Crystal; Space group; Method; Computed band gap [eV]
ilmenite NiTiO₃; -; hybrid DFT (HSE06); 4.2
MgAl₂SiAs₄; Cmc2₁, #36; hybrid DFT (HSE06); 1.4
double perovskite Ba2MgWO6; Fm-3m; hybrid DFT (HSE06); 4.4
Ni₃In₂; R3̄m, #166; DFT (r2SCAN); 0.0
Rb2PtTe2; Immm; hybrid DFT (HSE06); 1.7
Ba₂YCuO₅; Cmcm, #63; DFT (r2SCAN); 0.7
TlAlSi₂S₆; I4/mcm, #140; r2SCAN+rVV10; 2.8
NbCoPd2; I4/mmm; DFT (r2SCAN); 0.0
LiScAl₂O₅; Cmcm, #63; hybrid DFT (HSE06); 4.7
SrZnOSe; P6₃mc, #186; r2SCANh; 3.3
CsHg₄Cl₅; P4/nmm, #129; hybrid DFT (HSE06); 2.5
CoMnPN3; Cm; hybrid DFT (HSE06); 3.0